First-principles data

| Formula | Space group | Case | Functional | Quadrupole splitting (Au) [mm/s] | Field gradient Vzz (Au) [×10²¹ V/m²] | Field gradient's asymmetry (Au) |
|---|---|---|---|---|---|---|
| SrYAuTe3 | Pnma | 197Au Mössbauer spectrum | r2SCAN+rVV10 | 0.48 | 4.45 | 0.30 |